Simulation summary

With SCAN, we obtain for a neutral vacant Se site in trigonal ordered WSe0.5Te1.5 [P3m1] (vs. pure elements, 24 atoms/cell) (remark: doubtful: it includes the strain energy of another functional's geometry) a formation energy E_f of 3.60 eV.
Calculations on a neutral vacant Cd site in rhombohedral CdHfO3 [R3c] (vs. pure elements, 70 atoms/cell) with DFT-PBE (remark: doubtful: it includes the strain energy of another functional's geometry) yield a formation energy E_f of 4.72 eV.